Task: estimate the r²SCAN-D4/SMD//B3LYP-D4 with no outer waters result for the formation of [B(HO₂)(OH)₂] and H₂O from [B(OH)₃] and H₂O₂ in aqueous solution (ligand, in any protonation state: peroxide) (remark: not checked against measurements, and ωB97M-V/SMD's mean absolute error on binding constants is 8.1 log units).
Answer: logarithmic equilibrium constant log K at 25 °C -1.9

Task: estimate the PBE0-D3(BJ)/SMD//B3LYP-D4 with no outer waters result for the formation of [HfF₂(OH)₂(H₂O)₂] and H₂O from [HfF(OH)₃(H₂O)₂] and HF in aqueous solution (remark: not checked against measurements, and ωB97M-V/SMD's mean absolute error on binding constants is 8.1 log units).
Answer: logarithmic equilibrium constant log K at 25 °C 11.0

Task: estimate the PBE0-D3(BJ)/SMD//B3LYP-D4 with no outer waters result for the formation of [TaO(NH₃)(OH)₃(H₂O)] and H₂O from [TaO(OH)₃(H₂O)₂] and NH₃ in aqueous solution (remark: not checked against measurements, and ωB97M-V/SMD's mean absolute error on binding constants is 8.1 log units).
Answer: logarithmic equilibrium constant log K at 25 °C 4.6

Task: estimate the PBE0-D3(BJ)/SMD//B3LYP-D4 with 12 explicit outer waters result for the reaction of [GeF₄(OH)₂]²⁻ with HF in water to give [GeF₅(OH)]²⁻ and H₂O (remark: not checked against measurements, and ωB97M-V/SMD's mean absolute error on binding constants is 1.8 log units).
Answer: logarithmic equilibrium constant log K at 25 °C 5.2

Task: estimate the PBE0-D3(BJ)/SMD//B3LYP-D4 with 12 explicit outer waters result for the aqueous equilibrium [TaO(OH)4(H2O)]⁻ + C4H6O6 ⇌ [Ta(C4H3O6)(OH)3]⁻ + 3 H2O (ligand, in any protonation state: L-tartrate) (remark: not checked against measurements, and ωB97M-V/SMD's mean absolute error on binding constants is 1.8 log units).
Answer: logarithmic equilibrium constant log K at 25 °C 16.4

Q: What does LC-ωPBE-D3(BJ)/SMD//B3LYP-D4 with no outer waters give for the uptake of one C₇H₆O₃ molecule by [Ti(OH)₄(H₂O)₂](aq) to produce [Ti(C₇H₄O₃)(OH)₂(H₂O)₂](aq) with loss of 2 H₂O (ligand, in any protonation state: salicylate) (remark: not checked against measurements, and ωB97M-V/SMD's mean absolute error on binding constants is 8.1 log units)?
A: The logarithmic equilibrium constant log K at 25 °C is 8.2.

Q: What does PBE0-D3(BJ)/SMD//B3LYP-D4 with no outer waters give for the aqueous equilibrium [Ti(H3SiO4)(OH)(H2O)4]²⁺ + H4SiO4 ⇌ [Ti(H3SiO4)2(H2O)4]²⁺ + H2O (ligand, in any protonation state: silicate) (remark: not checked against measurements, and ωB97M-V/SMD's mean absolute error on binding constants is 8.1 log units)?
A: The logarithmic equilibrium constant log K at 25 °C is 0.4.

Q: What does ωB97M-V/SMD//B3LYP-D4 with 12 explicit outer waters give for the reaction of [SiO₂(OH)₂]²⁻ with HF in water to give [SiO₂F(OH)]²⁻ and H₂O (remark: not checked against measurements, and ωB97M-V/SMD's mean absolute error on binding constants is 1.8 log units)?
A: The logarithmic equilibrium constant log K at 25 °C is 5.2 and the standard reaction free energy ΔG° at 25 °C is -29.4 kJ/mol.

Q: What does DLPNO-CCSD(T)/CBS//B3LYP-D4 plus ωB97M-V/SMD solvation with no outer waters and a literature proton hydration energy give for the aqueous equilibrium [Ti(OH)4(H2O)2] + HSO4⁻ + H⁺ ⇌ [TiO(SO4)(H2O)4] + H2O (ligand, in any protonation state: sulfate) (remark: not checked against measurements, and ωB97M-V/SMD's mean absolute error on binding constants is 8.1 log units)?
A: The logarithmic equilibrium constant log K at 25 °C is 16.0.

Q: What does DLPNO-CCSD(T)/CBS//B3LYP-D4 plus ωB97M-V/SMD solvation with no outer waters give for the aqueous equilibrium [NbOF2(OH)(H2O)2] + HF ⇌ [NbOF3(H2O)2] + H2O (remark: not checked against measurements, and ωB97M-V/SMD's mean absolute error on binding constants is 8.1 log units)?
A: The logarithmic equilibrium constant log K at 25 °C is 6.7.

Task: estimate the r²SCAN-D4/SMD//B3LYP-D4 with no outer waters result for the formation of [Ge(C₆H₄O₂)₂(H₂O)₂] and H₂O from [Ge(C₆H₄O₂)(OH)₂(H₂O)] and C₆H₆O₂ in aqueous solution (ligand, in any protonation state: catecholate) (remark: not checked against measurements, and ωB97M-V/SMD's mean absolute error on binding constants is 8.1 log units).
Answer: logarithmic equilibrium constant log K at 25 °C -0.6

Task: estimate the ωB97M-V/SMD//B3LYP-D4 with 12 explicit outer waters result for the formation of [TeF₂(OH)₂(H₂O)] and H₂O from [TeF(OH)₃(H₂O)] and HF in aqueous solution (remark: not checked against measurements, and ωB97M-V/SMD's mean absolute error on binding constants is 1.8 log units).
Answer: logarithmic equilibrium constant log K at 25 °C 4.1 and standard reaction free energy ΔG° at 25 °C -23.5 kJ/mol

Q: What does ωB97M-V/C-PCM//B3LYP-D4 with no outer waters give for the formation of [WO₂(C₃H₃O₄)₂(H₂O)] and H₂O from [WO₂(C₃H₃O₄)(OH)(H₂O)] and C₃H₄O₄ in aqueous solution (ligand, in any protonation state: malonate) (remark: not checked against measurements, and ωB97M-V/SMD's mean absolute error on binding constants is 8.1 log units)?
A: The logarithmic equilibrium constant log K at 25 °C is -6.5.

Task: estimate the ωB97M-V/SMD//B3LYP-D4 with no outer waters result for the aqueous equilibrium [Zr(OH)4(H2O)2] + C3H6O3 ⇌ [Zr(C3H4O3)(OH)2(H2O)3] + H2O (ligand, in any protonation state: L-lactate) (remark: not checked against measurements, and ωB97M-V/SMD's mean absolute error on binding constants is 8.1 log units).
Answer: logarithmic equilibrium constant log K at 25 °C 5.7 and standard reaction free energy ΔG° at 25 °C -32.4 kJ/mol

Task: estimate the ωB97M-V/SMD//B3LYP-D4 with no outer waters result for the uptake of one C₂H₅NO₂ molecule by [Ge(C₂H₄NO₂)(OH)₃(H₂O)](aq) to produce [Ge(C₂H₄NO₂)₂(OH)₂](aq) with loss of 2 H₂O (ligand, in any protonation state: glycinate) (remark: not checked against measurements, and ωB97M-V/SMD's mean absolute error on binding constants is 8.1 log units).
Answer: logarithmic equilibrium constant log K at 25 °C 8.0 and standard reaction free energy ΔG° at 25 °C -45.5 kJ/mol

Task: estimate the ωB97M-V/C-PCM//B3LYP-D4 with no outer waters result for the formation of [Si(C₆H₄NO₂)(OH)₃] and H₂O from [Si(OH)₄] and C₆H₅NO₂ in aqueous solution (ligand, in any protonation state: picolinate) (remark: not checked against measurements, and ωB97M-V/SMD's mean absolute error on binding constants is 8.1 log units).
Answer: logarithmic equilibrium constant log K at 25 °C -2.1

Q: What does ωB97M-V/SMD//B3LYP-D4 with 12 explicit outer waters plus a DLPNO-CCSD(T) correction found without them give for the formation of [MoO₂(C₇H₅O₃)(OH)(H₂O)] and H₂O from [MoO₂(OH)₂(H₂O)] and C₇H₆O₃ in aqueous solution (ligand, in any protonation state: salicylate) (remark: not checked against measurements, and ωB97M-V/SMD's mean absolute error on binding constants is 1.8 log units)?
A: The logarithmic equilibrium constant log K at 25 °C is 7.8.

Q: What does ωB97M-V/SMD//B3LYP-D4 with no outer waters give for the reaction of [MoO₃(OH)]⁻ with C₆H₈O₇ in water to give [MoO₂(C₆H₆O₇)(OH)]⁻ and H₂O (ligand, in any protonation state: citrate) (remark: not checked against measurements, and ωB97M-V/SMD's mean absolute error on binding constants is 8.1 log units)?
A: The logarithmic equilibrium constant log K at 25 °C is 6.2 and the standard reaction free energy ΔG° at 25 °C is -35.5 kJ/mol.

Q: What does r²SCAN-D4/SMD//B3LYP-D4 with no outer waters and a literature proton hydration energy give for the reaction of [Ti(OH)₄(H₂O)₂] with H₂NSO₃⁻ and H⁺ in water to give [Ti(H₂NSO₃)(OH)₃(H₂O)₂] and H₂O (ligand, in any protonation state: sulfamate) (remark: not checked against measurements, and ωB97M-V/SMD's mean absolute error on binding constants is 8.1 log units)?
A: The logarithmic equilibrium constant log K at 25 °C is 3.6.

Q: What does ωB97M-V/SMD//B3LYP-D4 with 12 explicit outer waters plus a DLPNO-CCSD(T) correction found without them give for the reaction of [B(OH)₄]⁻ with C₂H₄O₂ in water to give [B(C₂H₃O₂)(OH)₃]⁻ and H₂O (ligand, in any protonation state: acetate) (remark: not checked against measurements, and ωB97M-V/SMD's mean absolute error on binding constants is 1.8 log units)?
A: The logarithmic equilibrium constant log K at 25 °C is 2.3.

Task: estimate the ωB97M-V/SMD//B3LYP-D4 with 12 explicit outer waters result for the reaction [WOCl(OH)₂(H₂O)₂] + Cl⁻ + H⁺ ⇌ [WOCl₂(OH)(H₂O)₂] + H₂O in aqueous solution (remark: not checked against measurements, and ωB97M-V/SMD's mean absolute error on binding constants is 1.8 log units).
Answer: logarithmic equilibrium constant log K at 25 °C 1.2 and standard reaction free energy ΔG° at 25 °C -6.6 kJ/mol

Task: estimate the PBE0-D3(BJ)/SMD//B3LYP-D4 with 12 explicit outer waters result for the reaction [Hf(OH)₂(H₂O)₆]²⁺ + C₂H₄O₂ ⇌ [Hf(C₂H₃O₂)(OH)(H₂O)₄]²⁺ + 3 H₂O in aqueous solution (ligand, in any protonation state: acetate) (remark: not checked against measurements, and ωB97M-V/SMD's mean absolute error on binding constants is 1.8 log units).
Answer: logarithmic equilibrium constant log K at 25 °C 6.3

Q: What does ωB97M-V/SMD//B3LYP-D4 with 12 explicit outer waters give for H₄SiO₄ binding to [Zr(OH)₂(H₂O)₆]²⁺ in water (giving [Zr(H₃SiO₄)(OH)(H₂O)₆]²⁺ + H₂O) (ligand, in any protonation state: silicate) (remark: not checked against measurements, and ωB97M-V/SMD's mean absolute error on binding constants is 1.8 log units)?
A: The logarithmic equilibrium constant log K at 25 °C is 3.5 and the standard reaction free energy ΔG° at 25 °C is -19.8 kJ/mol.

Q: What does ωB97M-V/SMD//B3LYP-D4 with 12 explicit outer waters give for the uptake of one C₃H₄O₄ molecule by [Ti(OH)₄(H₂O)₂](aq) to produce [TiO(C₃H₂O₄)(H₂O)₃](aq) with loss of 2 H₂O (ligand, in any protonation state: malonate) (remark: not checked against measurements, and ωB97M-V/SMD's mean absolute error on binding constants is 1.8 log units)?
A: The logarithmic equilibrium constant log K at 25 °C is 11.0 and the standard reaction free energy ΔG° at 25 °C is -62.7 kJ/mol.

Task: estimate the DLPNO-CCSD(T)/CBS//B3LYP-D4 plus ωB97M-V/SMD solvation with no outer waters result for the aqueous equilibrium [Sn(OH)6]²⁻ + H3PO4 ⇌ [Sn(HPO4)(OH)4(H2O)]²⁻ + H2O (ligand, in any protonation state: phosphate) (remark: not checked against measurements, and ωB97M-V/SMD's mean absolute error on binding constants is 8.1 log units).
Answer: logarithmic equilibrium constant log K at 25 °C 17.6

Q: What does ωB97M-V/SMD//B3LYP-D4 with no outer waters give for the aqueous equilibrium [Si(OH)4] + C3H4O4 ⇌ [Si(C3H3O4)(OH)3] + H2O (ligand, in any protonation state: malonate) (remark: not checked against measurements, and ωB97M-V/SMD's mean absolute error on binding constants is 8.1 log units)?
A: The logarithmic equilibrium constant log K at 25 °C is -4.2 and the standard reaction free energy ΔG° at 25 °C is 23.9 kJ/mol.

Q: What does r²SCAN-D4/SMD//B3LYP-D4 with 12 explicit outer waters give for the aqueous equilibrium [MoO4]²⁻ + C6H8O7 ⇌ [MoO2(C6H5O7)(OH)]²⁻ + H2O (ligand, in any protonation state: citrate) (remark: not checked against measurements, and ωB97M-V/SMD's mean absolute error on binding constants is 1.8 log units)?
A: The logarithmic equilibrium constant log K at 25 °C is 4.8.

Task: estimate the PBE0-D3(BJ)/SMD//B3LYP-D4 with no outer waters result for the aqueous equilibrium [TiO(OH)4]²⁻ + C6H8O7 ⇌ [Ti(C6H5O7)(OH)3]²⁻ + 2 H2O (ligand, in any protonation state: citrate) (remark: not checked against measurements, and ωB97M-V/SMD's mean absolute error on binding constants is 8.1 log units).
Answer: logarithmic equilibrium constant log K at 25 °C 31.6

Task: estimate the ωB97M-V/C-PCM//B3LYP-D4 with no outer waters result for the formation of [Ge(C₃H₃O₄)(OH)₃] and H₂O from [Ge(OH)₄] and C₃H₄O₄ in aqueous solution (ligand, in any protonation state: malonate) (remark: not checked against measurements, and ωB97M-V/SMD's mean absolute error on binding constants is 8.1 log units).
Answer: logarithmic equilibrium constant log K at 25 °C -2.1

Q: What does PBE0-D3(BJ)/SMD//B3LYP-D4 with no outer waters give for the formation of [Zr(C₆H₅O₇)(OH)(H₂O)₄] and H₂O from [Zr(OH)₄(H₂O)₂] and C₆H₈O₇ in aqueous solution (ligand, in any protonation state: citrate) (remark: not checked against measurements, and ωB97M-V/SMD's mean absolute error on binding constants is 8.1 log units)?
A: The logarithmic equilibrium constant log K at 25 °C is 10.6.

Task: estimate the ωB97M-V/SMD//B3LYP-D4 with 12 explicit outer waters result for the reaction of [MoO₃(OH)]⁻ with C₆H₆O in water to give [MoO₃(C₆H₅O)]⁻ and H₂O (ligand, in any protonation state: phenolate) (remark: not checked against measurements, and ωB97M-V/SMD's mean absolute error on binding constants is 1.8 log units).
Answer: logarithmic equilibrium constant log K at 25 °C -0.8 and standard reaction free energy ΔG° at 25 °C 4.6 kJ/mol

Task: estimate the r²SCAN-D4/SMD//B3LYP-D4 with no outer waters result for the formation of [Sn(C₂H₃O₂)(OH)₃(H₂O)₂] and H₂O from [Sn(OH)₄(H₂O)₂] and C₂H₄O₂ in aqueous solution (ligand, in any protonation state: acetate) (remark: not checked against measurements, and ωB97M-V/SMD's mean absolute error on binding constants is 8.1 log units).
Answer: logarithmic equilibrium constant log K at 25 °C 2.7